First-principles data

MACE-MPA-0 (machine-learned potential) gives Cs3K3Sb2 (space group R-3m) a c44 of 1.55 GPa, a Poisson's ratio ν_H in the Hill approximation of 0.366, a longitudinal sound velocity v_l (polycrystalline) of 1.905 km/s, a speed of sound (shear waves, polycrystal) of 0.876 km/s and a Debye temperature Θ_D from the average sound velocity of 75.84 K. r2SCAN+rVV10 gives Rb4NaLiB2P4 (space group Cm) a cell volume per atom of 28 Å^3/atom. LDA predicts that Al7As4Sb3 (space group R3) (+1.6% [0001] uniaxial strain) has an electron effective mass m* of 0.35 m_e. PBEsol predicts that K2SrPbSn2O7 (space group P3) has a photon energy at which the absorption coefficient reaches 10 μm⁻¹ of 3.001 eV, a R(589 nm) of 12.67 %, an optical constant n at 589 nm of 2.106, a 589 nm extinction coefficient of 0.000, an optical constant n at 193 nm of 1.635 and a 193 nm extinction coefficient of 0.753. PBEsol predicts that spinel Ge2SiN4 (-2.25% biaxial strain parallel to (001), zero out-of-plane strain) has an energy difference ΔE with respect to the unstrained lattice of 19.88 meV/atom and a half-trace of the in-plane stress tensor (compression negative) of -15.54 GPa. HSE06 gives NaRuS2 (space group P-3m1) (remark: doubtful: a missing or small moment may come from starting with too little spin, or none) a calculated VBM–CBM gap of 0.0 eV. r2SCAN gives NaMgAsO4 (space group I-4) an electron effective mass m* of 0.49 m_e. HSE06 gives hematite (ferric oxide) (at 10 GPa) (remark: doubtful: the result may owe much to the strain of another method's geometry) a maximum local spin moment of 0.994 Bohr magnetons. As measured, Fe2O3 (α, R-3c) at ambient pressure has an ordered moment of 4.9 μB (for Fe). MACE-MPA-0 (machine-learned potential) predicts that KLa2NbO6 (space group R3) has a cell volume per atom of 17 Å^3/atom. SevenNet-0 (machine-learned potential) predicts that Sr2Pd3AgBi4 (space group P-4m2) has a lowest zone-center optical phonon frequency (negative if imaginary) of -27.53 cm-1. PBEsol+DMFT gives Cr2Ti3O8 (space group C2/m) a largest local d moment surviving at long times in the paramagnet of 2.784 Bohr magnetons and a largest equal-time local magnetic moment of any d shell of 2.971 Bohr magnetons. PBEsol predicts that Cd2Hg5S4Se3 (space group R3m) has an E_form of -0.3 eV/atom.